## ZrCuGe [Pnma], (001)-oriented surface, thickness t = 11.0 Å
HSE06 hybrid DFT results
remark: doubtful: it includes the strain energy of another functional's geometry
γ_surf: 2.19 J/m²